Calculated properties

[MACE-MPA-0 (machine-learned potential)] CuNb [P4/mmm, no. 123]: elastic constant C44 = 94.78 GPa, Poisson's ratio (Hill average) = 0.356, longitudinal speed of sound in a polycrystal = 5.117 km/s, transverse speed of sound in a polycrystal = 2.422 km/s, elastic Debye temperature = 327.5 K
[rigid-ion Morse (force field)] CaO8Zn7 [P3m1, no. 156]: elastic constant C44 = 36.81 GPa, Poisson's ratio (Hill average) = 0.397, longitudinal speed of sound in a polycrystal = 5.717 km/s, transverse speed of sound in a polycrystal = 2.361 km/s, elastic Debye temperature = 344.3 K
[MACE-MPA-0 (machine-learned potential)] Cu12Mn3Sc [P4/mmm, no. 123] (remark: not the ground state): elastic constant C44 = 68.58 GPa, Poisson's ratio (Hill average) = 0.344, longitudinal speed of sound in a polycrystal = 4.775 km/s, transverse speed of sound in a polycrystal = 2.328 km/s, elastic Debye temperature = 329.6 K
[SevenNet-l3i5 (machine-learned potential)] O9Sr3Ti2Zr [P-3m1, no. 164]: elastic constant C44 = 98.40 GPa, Poisson's ratio (Hill average) = 0.261, longitudinal speed of sound in a polycrystal = 7.441 km/s, transverse speed of sound in a polycrystal = 4.232 km/s, elastic Debye temperature = 594.6 K